Simulation summary

RPBE gives trigonal In$_4$PAsSb$_2$ (space group P3m1, no. 156) (-2.25% (0001) biaxial strain) a calculated energy gap of 0.0 eV.

HSE06 predicts that tetragonal InPb$_2$NbO$_6$ (space group P4/mmm, no. 123) has a calculated energy gap of 2.1 eV.